Simulation summary

adsorbed HCOOH on bare W(110), intact molecule, surface coverage 0.88 nm^-2 by r2SCAN+rVV10 -> deformation energy of the substrate 0.27 eV, deformation energy of the adsorbate 3.67 eV, ΔE_int of the deformed adsorbate and slab -6.04 eV, non-local dispersion part of the adsorption energy -0.34 eV, ΔZPE of adsorption 0.01 eV, highest harmonic wavenumber of the adsorbate 3637 cm-1
NH2 precursor or reactant on a fluorinated monoclinic HfO2(-111) surface with 18.3 fluorine atoms per nm², intact molecule, surface coverage 0.76 nm^-2 by r2SCAN+rVV10 (remark: the surface is metastable, as it has a lower form; a bond of the surface opens) -> deformation energy of the substrate 0.48 eV, deformation energy of the adsorbate 0.03 eV, ΔE_int of the deformed adsorbate and slab -1.69 eV, non-local dispersion part of the adsorption energy -0.16 eV, ΔZPE of adsorption 0.14 eV, highest harmonic wavenumber of the adsorbate 3532 cm-1
SiMeCl3 adsorbed on bare TiN(100), coverage 0.86 per nm², intact by r2SCAN+rVV10 (remark: at best metastable, as a reacted form is lower in r2SCAN+rVV10) -> deformation energy of the substrate 0.89 eV, deformation energy of the adsorbate 4.08 eV, ΔE_int of the deformed adsorbate and slab -6.75 eV, non-local dispersion part of the adsorption energy -0.62 eV
benzaldehyde adsorbed on bare Cu(111), intact molecule, surface coverage 1.14 nm^-2 by r2SCAN+rVV10 -> deformation energy of the substrate 0.15 eV, deformation energy of the adsorbate 0.38 eV, ΔE_int of the deformed adsorbate and slab -1.57 eV, non-local dispersion part of the adsorption energy -0.76 eV
SiMe3(NEt2) adsorbed on Si(100)-(2×1), with one Cl on each dimer atom, intact molecule, surface coverage 0.85 nm^-2 by r2SCAN+rVV10 (remark: the gap nearly closes, so it's sensitive to the cell and method) -> deformation energy of the substrate 0.00 eV, deformation energy of the adsorbate 0.00 eV, ΔE_int of the deformed adsorbate and slab -0.51 eV, non-local dispersion part of the adsorption energy -0.38 eV
MoF6/(2×2)-O/Ru(0001) with a quarter monolayer of hcp-site O, intact molecule, surface coverage 0.99 nm^-2 by r2SCAN+rVV10 (remark: partly dissociated, with a bond stretched by over 18%) -> deformation energy of the substrate 0.25 eV, deformation energy of the adsorbate 4.34 eV, ΔE_int of the deformed adsorbate and slab -5.87 eV, non-local dispersion part of the adsorption energy -0.60 eV
H2O adsorbed on α-cristobalite SiO2(101) with 2.4 × 10¹⁴ OSiMe3 and 2.4 × 10¹⁴ OH per cm², intact molecule, surface coverage 0.61 nm^-2 by r2SCAN+rVV10 (remark: one of several forms of this termination) -> deformation energy of the substrate 0.14 eV, deformation energy of the adsorbate 0.01 eV, ΔE_int of the deformed adsorbate and slab -0.97 eV, non-local dispersion part of the adsorption energy -0.15 eV, ΔZPE of adsorption 0.12 eV, highest harmonic wavenumber of the adsorbate 3731 cm-1
SiMe3(OMe) adsorbed on bare Rh(111), intact molecule, surface coverage 1.01 nm^-2 by r2SCAN+rVV10 -> deformation energy of the substrate 0.05 eV, deformation energy of the adsorbate 0.12 eV, ΔE_int of the deformed adsorbate and slab -1.20 eV, non-local dispersion part of the adsorption energy -0.60 eV